DFT results

formula & symmetry & case & functional & remark & result & experiment \\
\hline
cubic ordered KBr0.75Cl0.25 & Im-3m, no. 229 & point defect S_Br, 1 of 12 replaced & r²SCAN & doubtful: it includes the strain energy of another functional's geometry & substitution energy 3.20 eV & - \\
orthorhombic ordered Ge0.25Si0.75O2 (100) & Cmmm, no. 65 & 9.1 Å thick film & HSE06@PBE & - & electron affinity 4.32 eV & - \\
Al2InGaTe2Se2 & C2 & - & MACE-MPA-0 (machine-learned potential) & - & volume 29.6 Å³ per atom & - \\
rhombohedral ordered Hf0.5Ti0.5C & R-3m, no. 166 & - & GGA-PBEsol & - & lattice constant a 3.158 Å; lattice constant c 15.39 Å & - \\
zinc-blende GaAs & F-43m, no. 216 & - & HSE06@PBE & - & theoretical band gap 1.23 eV & band gap = 1.5 eV (zincblende) \\
Nb & - & (001) film, about 10 Å thick, with Ta for the outermost Nb & PW91 & - & density of states within about 0.2 eV of the Fermi level 0.881 states/eV per atom & - \\
SrCl2 & - & (010) film, about 13 Å thick, with F for the outermost Cl & GGA-PBE & - & electron affinity 1.48 eV & - \\
Ge3H & - & two-dimensional crystal, F-terminated in place of the outermost H & HSE06 & - & theoretical band gap 0.93 eV & - \\